{"formula": "Al(CH3CH(CH2)CH3)F2 adsorbed on Al-terminated Al3Ti(110)", "xc": "rev-vdW-DF2", "nearest surface Ti distance from adsorbate Al [angstrom]": 2.85, "shortest Al-Al bond length at the adsorbate/surface interface [angstrom]": 2.85, "nearest surface Al distance from adsorbate F [angstrom]": 1.88, "Al–C bond length in the adsorbate [angstrom]": 1.98, "length of the longest C-C bond within the adsorbed species [angstrom]": 1.54, "Al–F bond length in the adsorbate [angstrom]": 1.87}